O8PmS2Tl [C2/m] was studied in HSE (remark: 4f levels left out), where its computed fundamental gap including spin–orbit effects equals 6.32 eV and its computed direct band gap with SOC equals 6.40 eV. Br6KNdTl2 [R3] was studied in HSE (remark: 4f levels left out), where its computed fundamental gap including spin–orbit effects equals 4.41 eV and its computed direct band gap with SOC equals 4.53 eV. CeNa2Np2S6 [C2/m] was studied in r2SCAN+rVV10, where its computed fundamental gap including spin–orbit effects equals 0.11 eV. Within GW (G0W0@r2SCAN), AlMo4S8 [F-43m] is found to have a computed fundamental gap including spin–orbit effects of 0.72 eV.